Relaxed structures from a DFT study of an ordered monolayer of the thiol C12H26S (R-SH → RS* + H*, R = dodecyl, H* on a surface anion) on bare α-Al2O3(1-102)

They can include metastable forms, forms that only their symmetry keeps from distorting, and reference structures, such as a clean host or a free molecule. Many lattices were held, and may come from another functional. Learned potentials proposed many of the starting structures, and made any amorphous part.

A slab (12 Al, 12 C, 26 H, 18 O and 1 S atoms), relaxed in rev-vdW-DF2 with the first 10 atoms held:
69
Lattice="4.1846 -2.2544 0 2.4292 4.5089 0 0 0 48" pbc="T T F"
O 1.942 0.214 1
O 2.412 2.869 1
Al 1.066 1.7 1.405
Al 4.136 2.955 1.405
O 3.613 -1.349 1.92
O 4.373 1.151 1.92
Al 2.884 0.315 2.686
Al 6.163 1.457 2.686
O 1.775 1.754 3.135
O 3.791 3.577 3.135
O 3.475 -0.103 4.429
O 5.489 1.718 4.43
Al 5.289 -0.199 4.821
Al 4.409 3.177 4.817
O 1.232 0.345 5.536
O 2.911 2.347 5.543
Al 3.035 0.639 6.243
Al 2.173 4.017 6.265
O 2.84 -1.284 6.612
O 4.847 0.545 6.632
O 2.336 0.899 7.949
O 2.763 3.622 7.961
Al 2.135 -1.025 8.312
Al 5.461 0.141 8.376
O 3.939 -0.691 9.145
O 4.695 1.807 9.113
Al 3.131 1.004 9.651
Al 6.458 2.024 9.953
O 2.18 2.434 10.082
O 1.719 -0.2 10.152
H 2.087 -0.775 10.933
H 3.844 1.247 11.771
S 3.368 -1.805 12.061
C 4.56 1.467 12.599
H 5.064 0.516 12.828
H 1.982 0.796 13.491
H 3.291 2.963 13.49
C 3.762 2.005 13.783
C 2.701 1.034 14.3
H 3.176 0.073 14.569
H 4.471 2.251 14.596
H 4.351 -1.866 15.241
H 1.465 2.549 15.236
C 1.944 1.588 15.507
C 0.887 0.627 16.048
H 1.368 -0.333 16.316
H 2.665 1.833 16.313
H 3.837 -0.121 16.996
H 4.97 2.225 17.023
C 4.323 -1.08 17.263
C 5.704 2.466 17.818
H 0.866 1.422 18.061
H 6.189 1.505 18.077
H 2.055 -0.537 18.785
H 3.176 1.817 18.788
C 4.964 3.007 19.041
C 3.913 2.041 19.585
H 3.267 -1.269 19.839
H 4.394 1.074 19.824
H 1.395 1.369 20.549
H 2.69 3.525 20.586
C 3.177 2.559 20.821
C 2.13 1.578 21.35
H 2.617 0.61 21.568
H 3.911 2.78 21.621
H 5.088 0.79 22.401
C 1.406 2.082 22.596
H 4.826 -0.888 22.939
H 2.114 2.241 23.427

A slab (12 Al, 12 C, 26 H, 18 O and 1 S atoms), relaxed in rev-vdW-DF2 with the first 10 atoms held:
69
Lattice="4.1846 -2.2544 0 2.4292 4.5089 0 0 0 48" pbc="T T F"
O 1.942 0.214 1
O 2.412 2.869 1
Al 1.066 1.7 1.405
Al 4.136 2.955 1.405
O 3.613 -1.349 1.92
O 4.373 1.151 1.92
Al 2.884 0.315 2.686
Al 6.163 1.457 2.686
O 1.775 1.754 3.135
O 3.791 3.577 3.135
O 3.473 -0.106 4.431
O 5.488 1.72 4.43
Al 5.286 -0.206 4.817
Al 4.411 3.182 4.821
O 1.231 0.341 5.542
O 2.912 2.347 5.535
Al 2.165 4.014 6.242
Al 3.034 0.645 6.264
O 2.847 -1.288 6.634
O 4.853 0.539 6.615
O 2.769 3.57 7.949
O 2.377 0.919 7.959
Al 1.273 2.343 8.316
Al 2.174 -0.988 8.377
O 3.981 -0.718 9.122
O 4.747 1.786 9.152
Al 2.416 4.291 9.642
Al 3.204 0.879 9.981
O 1.698 -0.205 10.078
O 2.2 2.46 10.175
H 1.48 2.409 10.944
H 4.391 2.899 11.914
S 4.121 0.474 12.063
C 4.489 2.159 12.725
H 5.536 2.167 13.066
H 2.502 2.399 13.54
H 1.191 0.149 13.613
C 3.551 2.506 13.878
C 1.361 -0.592 14.419
H 2.425 -0.48 14.699
H 3.681 1.765 14.69
H 4.696 -0.368 15.339
H 6.026 1.87 15.351
C 0.478 -0.256 15.621
C 0.702 1.159 16.153
H 1.768 1.284 16.424
H 3.095 3.521 16.433
H 2.946 -0.87 17.088
H 4.064 1.393 17.107
C 4.013 -0.755 17.36
C 4.251 0.651 17.908
H 4.196 -1.496 18.164
H 5.319 0.766 18.175
H 2.317 0.867 18.857
H 3.417 3.133 18.868
C 3.385 0.986 19.122
C 3.623 2.393 19.667
H 3.577 0.246 19.924
H 4.695 2.513 19.913
H 0.387 0.365 20.625
H 1.707 2.617 20.656
C 2.781 2.732 20.897
C 3.035 4.143 21.427
H 1.682 -0.25 21.651
H 2.989 1.995 21.699
H 5.317 2.132 22.468
C 6.397 2.226 22.669
H 4.158 -1.254 23.014
H 2.455 3.798 23.5

A slab (12 Al, 12 C, 26 H, 18 O and 1 S atoms), relaxed in rev-vdW-DF2 with the first 10 atoms held:
69
Lattice="4.1846 -2.2544 0 2.4292 4.5089 0 0 0 48" pbc="T T F"
O 1.942 0.214 1
O 2.412 2.869 1
Al 1.066 1.7 1.405
Al 4.136 2.955 1.405
O 3.613 -1.349 1.92
O 4.373 1.151 1.92
Al 2.884 0.315 2.686
Al 6.163 1.457 2.686
O 1.775 1.754 3.135
O 3.791 3.577 3.135
O 3.475 -0.105 4.43
O 5.488 1.718 4.431
Al 5.289 -0.2 4.822
Al 4.409 3.177 4.817
O 1.232 0.344 5.536
O 2.911 2.345 5.542
Al 3.035 0.637 6.244
Al 2.172 4.018 6.264
O 2.841 -1.283 6.616
O 4.846 0.544 6.633
O 2.334 0.899 7.953
O 2.763 3.619 7.957
Al 2.129 -1.027 8.315
Al 5.468 0.149 8.378
O 4.699 1.802 9.111
O 3.944 -0.686 9.161
Al 3.133 1.002 9.646
Al 6.454 2.04 9.982
O 2.201 2.438 10.088
O 1.721 -0.205 10.153
H 2.019 -0.825 10.928
S 3.335 -1.787 12.072
H 5.303 0.341 12.148
C 5.263 1.148 12.895
H 4.221 1.253 13.237
H 3.056 3.149 13.719
H 1.9 0.927 13.857
C 2.007 3.081 14.063
C 1.738 1.691 14.643
H 6.08 1.597 14.849
H 4.855 -0.651 14.922
H 2.576 -0.777 15.598
H 3.679 1.489 15.59
C 2.611 1.369 15.856
C 2.38 -0.04 16.402
H 1.311 -0.161 16.664
H 2.42 2.11 16.657
H 4.311 -0.251 17.358
H 5.634 1.99 17.37
C 3.242 -0.37 17.619
C 5.435 2.733 18.168
H 3.046 0.373 18.418
H 4.365 2.613 18.425
H 0.747 0.274 19.137
H 2.084 2.511 19.131
C 6.291 2.403 19.391
C 1.871 3.248 19.931
H 3.656 -1.367 20.192
H 4.982 0.869 20.172
H 2.685 0.769 20.876
H 3.783 3.032 20.929
C 2.708 2.909 21.164
C 2.461 1.492 21.684
H 1.386 1.368 21.906
H 2.491 3.639 21.97
H 4.365 1.257 22.725
C 3.285 1.151 22.924
H 3.104 0.117 23.259
H 3.035 1.824 23.761

A slab (36 Al, 24 C, 52 H, 54 O and 2 S atoms), relaxed in rev-vdW-DF2 with the first 30 atoms held:
168
Lattice="-5.94 9.0178 0 -6.6137 -2.2544 0 0 0 48" pbc="T T F"
O -4.201 0.615 1
O -2.243 2.468 1
O -8.386 2.869 1
O -6.427 4.723 1
O -10.612 6.977 1
O -5.957 7.378 1
Al -5.548 -0.554 1.405
Al -2.478 0.701 1.405
Al -6.662 2.955 1.405
Al -3.119 3.955 1.405
Al -10.847 5.209 1.405
Al -7.303 6.209 1.405
O -7.185 -1.349 1.92
O -6.425 1.151 1.92
O -4.756 3.16 1.92
O -8.941 5.415 1.92
O -3.996 5.66 1.92
O -8.181 7.914 1.92
Al -7.914 0.315 2.686
Al -4.635 1.457 2.686
Al -8.82 3.712 2.686
Al -5.485 4.824 2.686
Al -9.669 7.078 2.686
Al -6.391 8.221 2.686
O -4.839 -0.501 3.135
O -2.823 1.323 3.135
O -9.023 1.754 3.135
O -7.008 3.577 3.135
O -11.192 5.831 3.135
O -6.594 6.263 3.135
O -7.324 -0.107 4.432
O -5.312 1.722 4.424
O -9.494 3.971 4.437
O -4.892 4.41 4.432
O -9.082 6.655 4.426
O -7.065 8.484 4.429
Al -5.513 -0.196 4.822
Al -2.204 0.929 4.82
Al -6.388 3.176 4.814
Al -3.076 4.3 4.821
Al -10.573 5.435 4.822
Al -7.272 6.565 4.813
O -3.702 0.091 5.517
O -7.885 2.349 5.547
O -2.95 2.598 5.534
O -7.134 4.857 5.544
O -5.461 6.86 5.545
O -11.328 7.105 5.532
Al -5.336 5.159 6.243
Al -9.537 7.416 6.245
Al -6.205 8.539 6.246
Al -7.751 0.626 6.265
Al -4.434 1.745 6.253
Al -8.631 4.019 6.253
O -5.938 0.545 6.63
O -1.352 0.965 6.645
O -5.511 3.231 6.601
O -3.523 5.055 6.646
O -9.708 5.477 6.629
O -7.716 7.312 6.6
O -4.233 -1.345 7.931
O -8.44 0.929 7.938
O -3.857 1.367 7.935
O -7.986 3.617 7.952
O -6.051 5.433 7.979
O -5.614 8.074 7.956
Al -6.164 3.397 8.292
Al -7.193 6.908 8.302
Al -5.255 0.143 8.409
Al -2.1 1.247 8.404
Al -9.538 2.329 8.362
Al -10.364 5.833 8.371
O -6.827 -0.682 9.126
O -10.276 4.07 9.118
O -8.567 6.012 9.148
O -1.86 -0.488 9.181
O -6.11 1.8 9.16
O -4.455 3.824 9.153
Al -5.209 5.484 9.618
Al -5.954 8.846 9.624
Al -7.698 0.972 9.715
Al -8.435 4.238 9.673
O -4.426 0.197 10.102
Al -4.231 2.007 10.08
O -2.433 2.061 10.101
O -8.624 2.483 10.092
O -10.864 6.549 10.081
Al -9.426 7.714 10.061
O -6.127 6.957 10.214
O -6.667 4.383 10.259
H -6.286 3.745 10.99
H -6.846 6.863 10.955
H -6.279 0.618 11.502
H -9.44 5.126 11.458
S -5.097 2.636 12.128
S -8.436 7.254 12.109
H -7.397 1.862 12.234
C -6.416 1.361 12.321
C -9.131 5.585 12.426
H -4.703 6.072 12.543
H -11.125 6.29 12.839
H -8.345 4.962 12.881
H -1.097 1.281 12.971
C -10.379 5.619 13.303
C -4.365 6.484 13.519
C -6.357 0.594 13.64
H -5.443 -0.026 13.666
H -1.895 2.649 13.74
H -6.406 4.658 13.73
C -7.616 -0.259 13.815
H -10.197 3.532 13.879
H -6.336 7.151 14.12
H -10.114 6.067 14.278
H -2.628 -0.103 14.473
H -6.277 1.315 14.474
C -5.542 6.479 14.496
C -6.112 5.079 14.71
H -8.14 3.208 14.819
C -1.058 1.227 15.135
H -5.312 4.407 15.077
H -6.862 -1.782 15.164
C -2.412 0.547 15.342
H -3.206 1.321 15.342
H -8.105 5.69 15.312
H -5.21 6.899 15.465
C -7.301 5.015 15.666
C -7.841 3.593 15.816
H -3.188 3.898 15.909
H -10.042 7.473 15.913
H -7.472 -0.333 15.974
H -7.021 2.931 16.155
H -9.85 4.112 16.441
C -2.506 -0.279 16.623
H -7.666 7.953 16.611
H -7.003 5.401 16.661
C -3.877 -0.927 16.805
H -4.657 -0.141 16.823
C -9.019 3.462 16.779
H -4.9 2.361 16.916
C -2.901 4.277 16.911
H -8.678 1.38 17.248
H -11.52 5.988 17.249
H -2.276 0.36 17.499
H -4.901 4.79 17.565
H -8.723 3.845 17.776
C -4.603 2.678 17.934
C -4.08 4.113 17.871
H -9.158 6.441 18.041
C -9.943 7.221 18.056
H -6.159 -1.68 18.225
H -3.778 2.004 18.228
C -11.314 6.557 18.177
H -6.374 6.64 18.487
H -6.614 3.168 18.631
H -6.159 1.464 18.878
C -5.778 2.498 18.894
H -3.776 4.441 18.884
H -3.807 -1.183 18.957
H -10.661 4.847 19.329
C -11.455 5.617 19.374
C -6.207 7.186 19.434
H -6.999 7.956 19.478
H -5.484 2.731 19.93
H -11.282 6.181 20.312
H -5.594 5.43 20.573
H -7.347 5.739 20.613
C -6.358 6.225 20.611
H -6.241 6.752 21.572

A slab (36 Al, 24 C, 52 H, 54 O and 2 S atoms), relaxed in rev-vdW-DF2 with the first 30 atoms held:
168
Lattice="12.5537 -6.7633 0 2.4292 4.5089 0 0 0 48" pbc="T T F"
O 10.311 -4.295 1
O 6.126 -2.041 1
O 10.781 -1.64 1
O 1.942 0.214 1
O 6.597 0.615 1
O 2.412 2.869 1
Al 9.435 -2.809 1.405
Al 12.505 -1.554 1.405
Al 5.251 -0.554 1.405
Al 8.32 0.701 1.405
Al 1.066 1.7 1.405
Al 4.136 2.955 1.405
O 11.982 -5.858 1.92
O 7.798 -3.603 1.92
O 12.742 -3.358 1.92
O 3.613 -1.349 1.92
O 8.558 -1.104 1.92
O 4.373 1.151 1.92
Al 11.253 -4.194 2.686
Al 14.532 -3.052 2.686
Al 7.069 -1.94 2.686
Al 10.348 -0.797 2.686
Al 2.884 0.315 2.686
Al 6.163 1.457 2.686
O 10.144 -2.755 3.135
O 12.16 -0.932 3.135
O 5.96 -0.501 3.135
O 7.975 1.322 3.135
O 1.775 1.754 3.135
O 3.791 3.577 3.135
O 11.841 -4.611 4.426
O 13.855 -2.788 4.427
O 7.661 -2.355 4.431
O 9.672 -0.538 4.432
O 3.478 -0.112 4.431
O 5.491 1.718 4.434
Al 13.654 -4.709 4.823
Al 9.479 -2.455 4.821
Al 12.782 -1.329 4.817
Al 5.285 -0.201 4.818
Al 8.6 0.922 4.813
Al 4.4 3.18 4.822
O 9.6 -4.16 5.536
O 11.278 -2.161 5.547
O 5.424 -1.91 5.544
O 7.101 0.096 5.546
O 1.229 0.34 5.525
O 2.909 2.339 5.524
Al 7.228 -1.61 6.236
Al 3.026 0.638 6.246
Al 6.345 1.772 6.245
Al 11.404 -3.873 6.255
Al 10.558 -0.501 6.27
Al 2.164 4.019 6.251
O 11.201 -5.786 6.61
O 13.209 -3.964 6.624
O 7.046 -3.537 6.607
O 9.03 -1.702 6.647
O 2.837 -1.289 6.637
O 4.856 0.536 6.627
O 2.365 0.926 7.924
O 6.987 1.35 7.943
O 2.744 3.625 7.917
O 10.689 -3.605 7.964
O 6.521 -1.362 7.97
O 11.133 -0.88 7.975
Al 10.522 -5.546 8.332
Al 6.389 -3.304 8.292
Al 13.853 -4.334 8.388
Al 9.658 -2.102 8.393
Al 2.066 -0.995 8.367
Al 5.416 0.105 8.353
O 13.068 -2.695 9.12
O 3.977 -0.738 9.145
O 8.875 -0.445 9.127
O 4.705 1.769 9.123
O 12.307 -5.178 9.154
O 8.102 -2.933 9.189
Al 6.519 1.997 9.648
Al 11.518 -3.503 9.652
Al 7.303 -1.233 9.676
Al 3.066 0.968 9.681
Al 10.647 -0.227 10.015
Al 2.393 4.307 10.027
O 10.555 -2.076 10.102
O 1.768 -0.23 10.075
O 6.384 0.226 10.104
O 2.202 2.457 10.066
O 10.092 -4.714 10.191
O 5.851 -2.402 10.23
H 10.385 -5.36 10.936
H 6.142 -3.069 10.972
S 11.763 -6.318 12.1
S 9.9 0.481 12.081
H 13.511 -4.152 12.17
H 9.322 -1.879 12.191
H 3.549 2.823 12.299
H 2.352 0.643 12.641
C 14.059 -3.488 12.852
C 9.46 -1.089 12.945
H 4.869 0.714 13.096
C 2.876 2.679 13.165
H 3.774 -1.499 13.368
H 11.536 -1.445 13.41
H 8.499 -0.93 13.461
C 2.783 1.189 13.503
H 10.421 -3.63 13.631
H 13.464 -3.385 13.77
C 10.558 -1.495 13.924
C 4.125 0.577 13.908
H 3.338 3.233 14.003
H 6.145 -1.39 14.239
C 4.025 -0.905 14.271
H 2.057 1.042 14.328
C 10.358 -2.911 14.47
H 7.458 0.928 14.536
H 10.607 -0.762 14.75
H 4.525 1.132 14.778
H 11.507 -5.327 14.875
H 9.335 -3.024 14.88
C 5.284 -1.464 14.933
H 3.172 -1.043 14.965
H 12.389 -2.945 15.199
C 7.559 1.602 15.41
C 11.391 -3.28 15.536
C 11.448 -4.778 15.835
H 7.235 -3.298 15.751
H 5.535 -0.824 15.801
H 2.606 4.079 15.935
H 8.514 -1.004 15.979
H 6.61 1.511 15.975
H 13.57 -4.81 16.22
H 10.506 -5.102 16.319
C 6.278 -3.378 16.303
H 11.198 -2.713 16.463
C 12.642 -5.176 16.702
C 8.528 -0.293 16.827
C 0.202 0.079 16.919
H 4.015 2.145 16.915
H 2.357 0.019 17.111
H 6.367 -2.684 17.163
H 10.597 -0.677 17.348
H 7.534 -0.38 17.304
H 14.294 -2.538 17.468
H 9.285 -2.844 17.577
H 12.587 -4.663 17.682
C 1.468 -0.336 17.668
C 9.6 -0.719 17.83
C 4.004 2.666 17.894
H 5.378 0.209 18.025
H 3.724 -1.93 18.18
C 9.367 -2.116 18.404
H 3.094 2.31 18.413
H 1.498 0.181 18.647
H 9.64 0.013 18.66
C 5.233 2.256 18.706
H 11.45 -2.559 18.879
H 8.387 -2.135 18.917
C 5.306 0.755 18.986
C 10.463 -2.558 19.373
H 4.358 0.425 19.447
H 7.436 0.71 19.466
H 5.228 2.803 19.669
H 10.28 -3.574 19.759
C 6.476 0.375 19.893
H 6.538 -0.714 20.045
H 10.528 -1.875 20.237
H 6.373 0.848 20.883

A slab (36 Al, 24 C, 52 H, 54 O and 2 S atoms), relaxed in rev-vdW-DF2 with the first 30 atoms held:
168
Lattice="12.5537 -6.7633 0 2.4292 4.5089 0 0 0 48" pbc="T T F"
O 10.311 -4.295 1
O 6.126 -2.041 1
O 10.781 -1.64 1
O 1.942 0.214 1
O 6.597 0.615 1
O 2.412 2.869 1
Al 9.435 -2.809 1.405
Al 12.505 -1.554 1.405
Al 5.251 -0.554 1.405
Al 8.32 0.701 1.405
Al 1.066 1.7 1.405
Al 4.136 2.955 1.405
O 11.982 -5.858 1.92
O 7.798 -3.603 1.92
O 12.742 -3.358 1.92
O 3.613 -1.349 1.92
O 8.558 -1.104 1.92
O 4.373 1.151 1.92
Al 11.253 -4.194 2.686
Al 14.532 -3.052 2.686
Al 7.069 -1.94 2.686
Al 10.348 -0.797 2.686
Al 2.884 0.315 2.686
Al 6.163 1.457 2.686
O 10.144 -2.755 3.135
O 12.16 -0.932 3.135
O 5.96 -0.501 3.135
O 7.975 1.322 3.135
O 1.775 1.754 3.135
O 3.791 3.577 3.135
O 11.841 -4.615 4.425
O 13.854 -2.794 4.426
O 7.659 -2.351 4.427
O 9.673 -0.536 4.432
O 3.48 -0.109 4.433
O 5.492 1.721 4.436
Al 13.654 -4.714 4.823
Al 9.473 -2.458 4.819
Al 12.779 -1.335 4.814
Al 5.289 -0.196 4.821
Al 8.604 0.929 4.814
Al 4.402 3.183 4.823
O 9.599 -4.166 5.531
O 11.276 -2.167 5.545
O 5.426 -1.902 5.549
O 1.229 0.338 5.525
O 2.91 2.339 5.527
O 7.106 0.104 5.552
Al 11.399 -3.88 6.247
Al 7.226 -1.598 6.248
Al 2.164 4.012 6.248
Al 10.553 -0.503 6.262
Al 3.033 0.639 6.252
Al 6.347 1.779 6.252
O 11.2 -5.796 6.603
O 13.202 -3.97 6.626
O 7.052 -3.529 6.599
O 9.031 -1.714 6.631
O 2.835 -1.281 6.639
O 4.864 0.54 6.638
O 2.354 0.931 7.924
O 6.995 1.381 7.948
O 2.734 3.627 7.922
O 10.673 -3.633 7.957
O 6.541 -1.359 8
O 11.13 -0.889 7.967
Al 10.511 -5.569 8.312
Al 6.397 -3.271 8.279
Al 13.842 -4.336 8.391
Al 9.633 -2.129 8.373
Al 2.059 -0.989 8.367
Al 5.446 0.109 8.372
O 8.869 -0.438 9.04
O 13.05 -2.707 9.118
O 3.978 -0.711 9.148
O 4.703 1.789 9.122
O 12.275 -5.188 9.17
O 8.088 -2.945 9.217
Al 11.498 -3.526 9.646
Al 3.07 0.972 9.674
Al 6.52 2.03 9.65
Al 7.357 -1.205 9.793
Al 10.597 -0.264 9.951
Al 2.385 4.299 10.033
O 10.544 -2.104 10.056
O 1.76 -0.221 10.076
O 6.389 0.267 10.095
O 2.192 2.453 10.073
O 10.028 -4.706 10.253
O 5.839 -2.323 10.296
H 10.321 -5.387 10.953
H 6.061 -2.954 11.063
S 9.178 -0.119 11.838
S 14.165 -1.84 12.108
H 13.664 -4.22 12.268
H 3.675 2.94 12.325
H 10.349 -2.69 12.691
H 2.667 0.696 12.813
C 14.175 -3.496 12.919
H 11.181 -0.342 13.148
H 5.176 0.984 13.192
C 3.041 2.792 13.219
C 10.133 -0.637 13.317
C 10.045 -2.132 13.596
H 4.243 -1.281 13.605
C 3.072 1.32 13.635
H 13.59 -3.406 13.847
H 8.992 -2.407 13.798
C 4.468 0.835 14.033
H 3.484 3.422 14.013
H 11.146 -4.567 14.132
H 9.753 -0.054 14.17
H 6.626 -1.008 14.343
H 11.977 -2.195 14.543
C 4.489 -0.63 14.468
H 2.381 1.163 14.488
C 10.945 -2.518 14.773
H 7.986 1.293 14.853
H 4.845 1.466 14.862
C 10.936 -4.016 15.068
C 5.812 -1.076 15.093
H 3.678 -0.792 15.207
H 12.11 -6.433 15.308
H 9.922 -4.326 15.385
C 5.744 -2.491 15.669
H 10.645 -1.953 15.675
H 12.96 -4.088 15.817
H 7.87 -2.921 15.796
H 6.082 -0.37 15.903
C 11.958 -4.446 16.121
C 12.012 -5.962 16.305
H 4.859 -2.558 16.334
H 9.052 -0.531 16.385
H 3.032 2.827 16.385
C 6.985 -2.905 16.463
H 13.48 -1.812 16.72
H 1.568 0.659 16.734
H 11.742 -3.956 17.091
C 9.259 0.245 17.147
H 7.202 -2.136 17.229
C 0.613 0.327 17.186
H 8.946 -4.695 17.351
H 4.234 0.79 17.396
C 3.074 3.32 17.377
H 2.789 -1.393 17.563
H 8.362 0.268 17.795
H 10.09 -2.296 17.876
H 2.161 2.998 17.913
C 10.467 -0.171 17.986
C 4.31 2.827 18.128
H 0.558 0.823 18.175
H 5.426 -1.246 18.437
C 4.32 1.318 18.367
H 6.461 1.09 18.496
C 10.299 -1.537 18.652
H 8.226 -3.913 18.763
H 12.424 -1.999 18.836
H 3.421 1.033 18.946
C 5.571 0.828 19.096
H 4.382 3.351 19.101
H 9.403 -1.517 19.301
C 5.557 -0.674 19.371
C 11.52 -1.96 19.468
H 6.495 -1.013 19.842
H 11.384 -2.957 19.918
H 4.726 -0.947 20.041
H 5.678 1.379 20.049
H 11.719 -1.246 20.285

A slab (36 Al, 24 C, 52 H, 54 O and 2 S atoms), relaxed in rev-vdW-DF2 with the first 30 atoms held:
168
Lattice="12.5537 -6.7633 0 2.4292 4.5089 0 0 0 48" pbc="T T F"
O 10.311 -4.295 1
O 6.126 -2.041 1
O 10.781 -1.64 1
O 1.942 0.214 1
O 6.597 0.615 1
O 2.412 2.869 1
Al 9.435 -2.809 1.405
Al 12.505 -1.554 1.405
Al 5.251 -0.554 1.405
Al 8.32 0.701 1.405
Al 1.066 1.7 1.405
Al 4.136 2.955 1.405
O 11.982 -5.858 1.92
O 7.798 -3.603 1.92
O 12.742 -3.358 1.92
O 3.613 -1.349 1.92
O 8.558 -1.104 1.92
O 4.373 1.151 1.92
Al 11.253 -4.194 2.686
Al 14.532 -3.052 2.686
Al 7.069 -1.94 2.686
Al 10.348 -0.797 2.686
Al 2.884 0.315 2.686
Al 6.163 1.457 2.686
O 10.144 -2.755 3.135
O 12.16 -0.932 3.135
O 5.96 -0.501 3.135
O 7.975 1.322 3.135
O 1.775 1.754 3.135
O 3.791 3.577 3.135
O 11.842 -4.611 4.426
O 13.854 -2.789 4.427
O 7.662 -2.353 4.432
O 9.672 -0.536 4.432
O 3.478 -0.112 4.432
O 5.49 1.719 4.435
Al 13.654 -4.71 4.823
Al 9.479 -2.452 4.821
Al 12.781 -1.329 4.817
Al 5.287 -0.201 4.819
Al 8.6 0.923 4.814
Al 4.399 3.179 4.822
O 9.6 -4.158 5.534
O 11.277 -2.16 5.545
O 5.424 -1.909 5.543
O 7.101 0.099 5.546
O 1.229 0.339 5.525
O 2.908 2.338 5.525
Al 14.716 -2.744 6.25
Al 7.229 -1.607 6.237
Al 3.027 0.636 6.246
Al 6.347 1.773 6.247
Al 11.402 -3.872 6.252
Al 10.559 -0.499 6.271
O 11.199 -5.787 6.61
O 13.207 -3.963 6.624
O 7.046 -3.535 6.607
O 9.031 -1.697 6.648
O 2.835 -1.289 6.639
O 4.856 0.537 6.629
O 2.363 0.92 7.922
O 6.992 1.357 7.945
O 2.738 3.621 7.917
O 10.693 -3.601 7.957
O 6.523 -1.353 7.966
O 11.138 -0.878 7.974
Al 10.523 -5.542 8.334
Al 6.395 -3.299 8.297
Al 13.849 -4.344 8.382
Al 9.659 -2.099 8.394
Al 2.061 -0.998 8.369
Al 5.418 0.111 8.356
O 12.303 -5.175 9.144
O 13.073 -2.69 9.144
O 8.879 -0.438 9.142
O 4.707 1.773 9.124
O 8.108 -2.928 9.178
O 3.973 -0.731 9.154
Al 11.513 -3.502 9.645
Al 7.302 -1.23 9.672
Al 3.07 0.962 9.675
Al 6.529 2 9.654
Al 10.655 -0.228 10.025
Al 2.376 4.292 10.026
O 10.559 -2.073 10.094
O 1.752 -0.221 10.079
O 6.386 0.232 10.104
O 2.204 2.447 10.059
O 10.09 -4.684 10.208
O 5.863 -2.39 10.225
H 10.482 -5.288 10.972
H 6.209 -3.04 10.982
H 13.404 -4.692 11.706
H 9.182 -2.627 12.05
S 14.103 -1.859 12.095
S 9.733 0.32 12.078
H 3.175 2.126 12.503
C 13.034 -5.221 12.596
H 1.909 -0.069 12.594
C 8.539 -3.045 12.842
C 1.64 0.784 13.242
H 12.611 -4.478 13.285
H 7.982 -2.21 13.301
H 5.666 2.135 13.323
H 9.803 -4.692 13.428
H 4.309 0.031 13.396
C 2.876 1.661 13.463
H 11.17 -2.599 13.556
C 9.385 -3.775 13.881
C 4.051 0.885 14.056
H 2.621 2.511 14.124
H 1.309 0.35 14.204
C 5.294 1.741 14.292
C 10.532 -2.91 14.407
H 5.676 -2.281 14.439
H 6.753 0.136 14.4
H 8.74 -4.11 14.714
H 10.137 -1.968 14.835
H 13.166 -2.542 14.889
H 5.011 2.63 14.888
H 3.739 0.433 15.019
C 6.416 0.994 15.013
H 11.679 -4.628 15.053
C 11.392 -3.634 15.446
C 5.183 -2.633 15.368
H 9.034 0.282 15.744
C 12.653 -2.857 15.82
H 7.915 -2.082 15.812
H 4.82 -1.723 15.884
H 6.005 0.559 15.946
H 2.789 4.252 16.013
H 1.34 2.17 16.152
C 6.205 -3.335 16.264
H 12.374 -1.92 16.343
H 10.792 -3.844 16.35
C 13.638 -3.652 16.677
C 7.354 -2.427 16.702
H 2.699 -0.293 16.986
C 2.366 3.888 16.971
H 3.677 2.172 17.127
H 8.763 -3.988 17.232
H 6.935 -1.512 17.162
H 8.114 0.79 17.164
H 9.997 -1.784 17.273
H 12.246 -6.475 17.553
H 13.158 -3.955 17.627
C 8.319 -3.082 17.69
C 3.435 3.083 17.709
C 2.283 -0.625 17.959
H 5.057 -0.26 18.016
C 9.431 -2.141 18.153
H 6.063 2.202 18.187
H 2.027 0.303 18.506
H 7.755 -3.441 18.573
H 8.975 -1.24 18.602
H 10.86 -3.687 18.734
C 3.358 -1.384 18.734
H 3.028 2.727 18.675
C 4.613 -0.549 18.988
C 10.389 -2.783 19.156
H 5.941 -2.234 19.382
H 11.195 -2.09 19.447
H 4.326 0.399 19.479
H 5.371 2.79 19.705
C 5.655 -1.272 19.839
H 6.572 -0.672 19.958
H 9.856 -3.086 20.073
H 5.261 -1.487 20.845
